When adsorbed O2 on clean TiN(100) (0.86 intact molecules per nm²) is calculated with rev-vdW-DF2, the minimum O-Ti distance between adsorbate O and surface Ti is 1.93 angstrom.